r²SCAN+rVV10 gives the reaction SiH4(g) → SiH3* + H* (dissociative adsorption) at two atoms of one trimer (bare As and bare As) on GaAs(111)B-2×2 free of foreign adsorbates (1.66 nm² cell) a TS distance between the Si and As atoms that become bonded of 2.43 Å, a TS distance between the H and As atoms that become bonded of 1.78 Å, a TS bond length of the Si–H bond that is cleaved of 1.99 Å and a lower bound on the TS imaginary frequency of 291 cm-1.